Computed values

Formula & Space group & System & Theory & Bader charge of Na (in the lowest state) [e] & Magnetic moment of Na (in the lowest state) [μB] & Relaxation volume (in the lowest state) [Å³] & Shortest Na-Mo distance (in the lowest state) [Å] & Shortest Na-Si distance (in the lowest state) [Å] \\
\hline
cubic Mo$_{3}$Si & #223 & Na hopping between interstitial positions & DFT-r2SCAN & 0.66 & 0 & 20.1 & 2.23 & 2.41 \\